We ran PBEsol on Al2GeSe [I-42d] (at 4 GPa) and found that its volume is 22.3 Å3/atom. When intermetallic Fe3Pt2Co3 [P-4m2] is calculated with SevenNet-l3i5 (machine-learned potential) (remark: without LO-TO splitting), the maximum zone-center phonon frequency (no LO-TO splitting) is 229 cm⁻¹.